DFT results

formula & symmetry & functional & bulk modulus K [GPa] \\
\hline
tetragonal ZnHg4S4Te & No. 82 & MACE-MPA-0 (machine-learned potential) & 42 \\
rhombohedral RbNaBr2 & No. 166 & DFT-LDA & 22 \\
cubic In3GaN4 & No. 215 & GGA-PBEsol & 145 \\
tetragonal zinc indium selenide & No. 111 & vdW-DF3-opt1 & 40 \\
rhombohedral TlCuAgInCl6 & No. 146 & PET-OMat-S (machine-learned potential) & 14 \\
Sc4As3Se & Cmmm & GGA-PBEsol & 93 \\
hexagonal TaNb2Sn3Se6 & No. 189 & GGA-PBEsol & 70 \\
tetragonal CuAuHgSiSe4 & No. 82 & GGA-PBEsol & 66 \\
B2AsBi & P-4m2 & GGA-PBEsol & 107 \\
rhombohedral MgGa2SnO6 & No. 146 & MACE-MPA-0 (machine-learned potential) & 167 \\
orthorhombic NbAgCo2Ni2 & No. 44 & MACE-MPA-0 (machine-learned potential) & 202 \\
V4B2SnGe & P-6m2 & PET-MAD-S 1.6 (machine-learned potential) & 149 \\
cubic TiCuRhGa & No. 216 & GGA-PBEsol & 182 \\
V5Au & Cmmm & SevenNet-l3i5 (machine-learned potential) & 174 \\
trigonal Mg2SCl2 & No. 164 & rev-vdW-DF2 & 33 \\
cubic Sr3NF3 & No. 221 & GGA-PBEsol & 65 \\